Simulation summary

[r²SCAN with half a core hole] amorphous In-Zn oxide (In:Zn = 2:1), O atom (neighbours Zn at 1.94 Å (which has 4 O), In at 2.11 Å (6 O), In at 2.15 Å (5 O)), defect-free, quenched sample 3, 1 eV broadening, energy scale calibrated to ZnO's measured peak (remark: not checked against measurements; a learned potential made the glass): absolute height of the 1st of 2 peaks in the oxygen K-edge absorption spectrum = 0.92 Mb, X-ray absorption cross-section σ at the 2nd of 2 O K-edge peaks = 0.91 Mb
[HSE06 ΔSCF on r²SCAN+rVV10 geometries] GaAs(110) with 1 ML of OH on Ga and 1 ML of H on As (1 ML = one per top-layer atom of that element), surface O atom (bonded to H and Ga, and to Zn of the adsorbate; level with the adsorbate-free surface's top heavy atom) beside the adsorbed product of the step O-H* + ZnEt2 → O-ZnEt* + C2H6, adsorbed at a surface density of 0.74 × 10¹⁴ per cm² (remark: its lab check passed, but had no case like this; the surface is metastable, as it has a lower form; the product may have lower forms): BE(O 1s) relative to E_vac of the surface prior to adsorption (single-line experimental calibration) = 536.27 eV
[PBEsol on HSE06 geometries] monoclinic zirconium dioxide, pair made of an Al substitutional on Zr and a F substitutional on O (AlZr–FO), charge +1, spin 1/2, on the O site with 3 Zr at a mean 2.09 Å, about C1 symmetry, nucleus: Zr with 7 O at 2.03 to 2.32 Å, 2.13 Å from the atom with the most spin (remark: a lower, rearranged state exists; the isotropic part lacks core polarization): ⁹¹Zr dipolar hyperfine term T (A∥ = a_iso + 2T) = 0.73 MHz
[DFT-LDA] Lu-doped polar orthorhombic HfO2 (Pca2₁) with Lu on 6.25% of cation sites and charge-compensating vacancies on 1.56% of O sites, (111) film, +2% biaxial strain, Hf30Lu2O63 SQS cell, homogeneous polarization switching via Pbcm with O crossing the cation planes (remark: not checked against measurements): energy barrier for polarization reversal = 178.9 meV per formula unit, ΔE between final and initial polarization states, E_final − E_initial, with dopants kept on their original sites = -3.9 meV per formula unit, half the switched polarization along c = 69.4 μC/cm²
[r²SCAN] polar Pca2₁ phase of HfO2 doped with N on 3.12% of anion sites and compensated by vacancies on 1.56% of O sites, Hf32O61N2 supercell of a (111) film at 0% biaxial strain, uniform switching path where polar and spacer layers trade places in function (remark: the same calculation in r2SCAN+rVV10 missed its lab check; another path to the same state is lower; real films switch at far lower fields): forward-switching intrinsic Ec, from the steepest gradient of the energy–polarization path = 14.9 MV/cm, Ec,int from the path's maximum slope, backward direction = 13.4 MV/cm
[RPBE//r²SCAN+rVV10] Si(100)-(2×1), with one H on each dimer atom, etch step I(g) → I (on its neighbour Si and a further Si), with the surface's Si-Si parted (the first reaction of I• near the Si-Si back bond of (*Si)2(*SiH)SiI), 1.18 nm² cell (remark: r2SCAN+rVV10 missed its lab check on barriers; a barrierless path may exist; a lower path may exist; another bond may react more easily; semilocal DFT tends to lower or remove radicals' barriers; the saddle may be that of another motion): Eb,rev = 0.17 eV
[r²SCAN-D4//ωB97X-D3(BJ)] product complex for the gas-phase ligand-exchange reaction SnCl2 + GeH4 → SnHCl + GeH3Cl, singlet state (remark: not checked against measurements): ΔH(298 K) relative to separated reactants = 48.2 kJ mol⁻¹
[RPBE//r²SCAN+rVV10] amorphous HfO2 with 6.7 F per nm², ligand transfer F* + CCl4 → Cl* + CFCl3, which hands Cl to a top Hf atom (originally bonded to 5 F and 1 O), 1.19 nm² cell (remark: r2SCAN+rVV10 missed its lab check on barriers; its electronic state is in doubt; one patch of a glass that a learned potential made; the barrier may be largely the molecule's release from another site; the saddle may be that of another motion; the surface is metastable, as it has a lower form): activation energy from the adsorbed state = 1.02 eV, relative energy of the transition state, with the separated reactants as zero = 1.39 eV, ETS − E_products(ads) = 0.89 eV, effective barrier including desorption, defined as the largest rise from any state to a later state = 1.39 eV
[rev-vdW-DF2] α-cristobalite SiO2(101) surface with 4.9 single silanol groups per nm², band of the antisymmetric B-Cl stretch of Cl bonded to B (mixed with the skeletal bend at B bonded to two Cl and O; one mode per cell) at the reacting site after the step O-H* + BCl3 → O-BCl2* + HCl, in-plane cell area of 1.6 nm² (remark: the product may have lower forms): average bond length for the stretching mode = 1.764 angstrom
[r²SCAN ΔSCF] amorphous InZnO_x (In/Zn = 1/3), In atom (neighbours O at 2.07, 2.12 and 2.17 Å; H at 1.73 Å; nearest metal Zn at 3.23 Å; 1.73 Å from the defect) at an O vacancy holding one H (charge -1; as H on metal; the missing O was bonded to 3 In and 1 Zn; nearest metals Zn at 1.8 Å, In at 1.9 Å, Zn at 2.0 Å, In at 2.8 Å and In at 3.7 Å) (remark: not checked against measurements; a learned potential made the glass; it may ionize in a larger cell; metals trap two of the electrons, and in HSE06 such forms are almost never as stable as charge +1; includes a lasting rearrangement of the glass; without the cell's charged background, about 0.2 eV higher per unit of positive charge): core-electron binding energy shift ΔCEBE of In 3d from the In mean in the defect-free film = -0.36 eV
[r²SCAN+rVV10] SiH3(NMe2) adsorbed on bare tetragonal SrTiO3(001), SrO-ended, non-dissociative adsorption, θ = 0.83 nm⁻² (remark: the real surface's reconstruction is left out): net Bader charge of the adsorbate = -0.02 e, adsorbate-induced shift of the vacuum level = 0.91 eV
[rev-vdW-DF2//r²SCAN+rVV10] Ge(111), with one H on each top Ge atom, etch step (*Ge)SiH2Cl + H(g) → *Ge• + SiH3Cl(g) (H• breaking the last Si-Ge back bond, from the Si side), 1.25 nm² cell (remark: not checked against measurements): adsorption energy of the reactant in the initial state, negative when bound = -0.04 eV, reaction energy from the separated reactants to the separated products = -1.29 eV, reaction energy before product desorption, relative to the separated reactants = -1.54 eV, desorption energy (E_des) of the gas-phase product = 0.25 eV
[r²SCAN] cubic Ir (iridium) (No. 225), vacancy-assisted Sb migration, substitutional on the Ir site, paired with V_Ir (remark: not checked against measurements): Em (3D) = 2.70 eV, highest transition-state energy among the impurity hops, referenced to the ground-state impurity–vacancy complex = 0.79 eV, vacancy–solute binding energy, positive for attraction = 0.62 eV
[rev-vdW-DF2 with HSE06 band edges] B-niobium(V) oxide (No. 15), B substitutional on Nb (BNb), chemical potentials referenced to the elemental phases (remark: not checked against measurements): E_form (EF at midgap) = 5.06 eV, thermodynamically stable charge state at EF = E_VBM + Eg/2 = -2 e
[r²SCAN with HSE06 band edges] monoclinic Al7BN8 (No. 8), Fe substitutional on B (FeB), alloy with an ordered atomic arrangement (remark: such peaks were too low in GaN; this method missed its lab check on levels): peak emission energy Eem for hole capture at charge -1 (if radiative) = 2.58 eV
[GGA-PBEsol] GaN (P63mc), ordered alloy with Si on 1 of 8 Ga sites, wurtzite structure, neutral Ga7SiN8 cell of symmetry P3m1: average lattice parameter a referred to the host unit cell = 3.175 angstrom, average c-axis length normalized to the host unit cell = 5.197 angstrom